{"formula": "Nb₇Ti", "sg": "I4/mmm", "case": "chromium-on-niobium substitution (CrNb) (site 2 of 3), sublattice concentration 1/28", "xc": "DFT (r2SCAN)", "density of states N(E) averaged over approximately EF ± 0.4 eV [states/eV per atom]": 1.439}
{"formula": "Ru₂W₂NbTa₃", "sg": "Pmm2", "case": "neutral tantalum vacancy defect (VTa) (site 2 of 3), 32-atom supercell", "xc": "HLE17", "density of states N(E) averaged over approximately EF ± 0.4 eV [states/eV per atom]": 0.666}
{"formula": "ordered Sn₀.₅Ge₀.₄₃₇₅Si₀.₀₆₂₅", "sg": "P1", "case": "aluminum-on-germanium substitution (AlGe) (site 6 of 7), sublattice concentration 1/14", "xc": "hybrid DFT (HSE06)", "density of states N(E) averaged over approximately EF ± 0.4 eV [states/eV per atom]": 0.120}
{"formula": "rock-salt NbC", "case": "manganese-on-niobium substitution (MnNb), sublattice concentration 1/16", "xc": "r2SCAN+rVV10", "density of states N(E) averaged over approximately EF ± 0.4 eV [states/eV per atom]": 0.386, "spin polarization near the Fermi level [%]": 9.01, "highest spin magnetic moment among all atomic sites [μ_B]": 3.220}
{"formula": "SnNbTi₂", "sg": "P4₂/mmc", "case": "zirconium-on-niobium substitution (ZrNb), sublattice concentration 1/8", "xc": "DFT (r2SCAN)", "density of states N(E) averaged over approximately EF ± 0.4 eV [states/eV per atom]": 1.308}
{"formula": "SnTi₄SiN₂", "sg": "P6̄m2", "xc": "HISS", "density of states N(E) averaged over approximately EF ± 0.4 eV [states/eV per atom]": 0.416}
{"formula": "NiAu3", "sg": "P4/mmm", "case": "neutral C interstitial, 32-atom cell", "xc": "DFT (PBEsol)", "remark": "doubtful: the average over energy may be far from the value at the Fermi level itself, and can even change the other way", "density of states N(E) averaged over approximately EF ± 0.4 eV [states/eV per atom]": 0.559}
{"formula": "L11 CuPt", "case": "bismuth-on-copper substitution (BiCu), sublattice concentration 1/16", "xc": "DFT (PBEsol)", "density of states N(E) averaged over approximately EF ± 0.4 eV [states/eV per atom]": 0.506}
{"formula": "MgTiCu4In2", "sg": "P4/mmm", "xc": "r2SCAN+SOC", "density of states N(E) averaged over approximately EF ± 0.4 eV [states/eV per atom]": 0.334}
{"formula": "Sn₅Ge₇", "sg": "P2", "case": "neutral germanium vacancy defect (VGe) (site 2 of 4), 24-atom supercell", "xc": "DFT (r2SCAN)", "density of states N(E) averaged over approximately EF ± 0.4 eV [states/eV per atom]": 0.216}
{"formula": "AlAg₅", "sg": "P4/mmm", "case": "neutral silver vacancy defect (VAg) (site 2 of 3), 24-atom supercell", "xc": "hybrid DFT (HSE06)", "density of states N(E) averaged over approximately EF ± 0.4 eV [states/eV per atom]": 0.261}
{"formula": "Al₂CoHf", "sg": "P4/mmm", "xc": "PBEsol+SOC", "density of states N(E) averaged over approximately EF ± 0.4 eV [states/eV per atom]": 0.673, "highest spin magnetic moment among all atomic sites [μ_B]": 0.415, "maximum absolute site-resolved orbital moment m_orb [μ_B]": 0.019}
{"formula": "SnGe₅Si₈", "sg": "R3m", "xc": "vdW-DF2", "density of states N(E) averaged over approximately EF ± 0.4 eV [states/eV per atom]": 0.094}
{"formula": "ZnNi₆Mn", "sg": "P4/mmm", "case": "neutral nickel vacancy defect (VNi) (site 1 of 2), 32-atom supercell", "xc": "DFT (PBEsol)", "density of states N(E) averaged over approximately EF ± 0.4 eV [states/eV per atom]": 1.231, "spin polarization near the Fermi level [%]": -4.12, "net μ_spin per cell [μ_B]": 21.21, "highest spin magnetic moment among all atomic sites [μ_B]": 3.072}
{"formula": "Ru₂Ba₃O₇", "sg": "I4/mmm", "xc": "rVV10", "density of states N(E) averaged over approximately EF ± 0.4 eV [states/eV per atom]": 0.400, "spin polarization near the Fermi level [%]": -33.61, "highest spin magnetic moment among all atomic sites [μ_B]": 1.406}
{"formula": "Co₂CaSiGe", "sg": "I4mm", "case": "indium-on-germanium substitution (InGe), 20% In-doped", "xc": "HSE12s", "density of states N(E) averaged over approximately EF ± 0.4 eV [states/eV per atom]": 0.230}